Computed values

Within r2SCAN+rVV10 shifted to the HSE06 gap, Nb2O7Tl4 (P-3m1, #164) is found to have a refractive index at 589 nm (across c) of 2.31 and a refractive index at 589 nm (along c) of 2.19.
Within r2SCAN shifted to the HSE06 gap, potassium hydrogen phosphoramidate (KPO3NH3) (P21/c, #14) is found to have a refractive index at 589 nm (along b) of 1.50, a refractive index at 589 nm (nearly perpendicular to the ab plane) of 1.54 and a refractive index at 589 nm (at 4° from a) of 1.54.
Within r2SCAN+rVV10 shifted to the HSE06 gap, In(TeO3)Br (P21/c) is found to have a refractive index at 589 nm (along b) of 2.05, a refractive index at 589 nm (perpendicular to the bc plane) of 2.11 and a refractive index at 589 nm (along c) of 2.24.
Within r2SCAN+U shifted to the HSE06 gap, GaO6Sc2V (R3, #146) is found to have a refractive index at 589 nm (across c) of 2.09 and a refractive index at 589 nm (along c) of 2.03.
K2PdTe2 (Immm, #71) was studied in r2SCAN+rVV10 shifted to the HSE06 gap, where its refractive index at 589 nm (along a) equals 4.87, its refractive index at 589 nm (along b) equals 3.60 and its refractive index at 589 nm (along c) equals 2.18.
Within r2SCAN+rVV10 shifted to the HSE06 gap, indium monoiodide (InI) (Cmcm, #63) is found to have a refractive index at 589 nm (along a) of 3.40, a refractive index at 589 nm (along b) of 3.64 and a refractive index at 589 nm (along c) of 4.20.
Li3PrPm2Se6 (C2/m) was studied in r2SCAN shifted to the HSE06 gap, where its refractive index at 589 nm (perpendicular to the ab plane) equals 2.61, its refractive index at 589 nm (along a) equals 2.75 and its refractive index at 589 nm (along b) equals 2.75.
Within r2SCAN+U shifted to the HSE06 gap, Mg2FeTaO6 (R3) is found to have a refractive index at 589 nm (across c) of 2.10 and a refractive index at 589 nm (along c) of 2.05.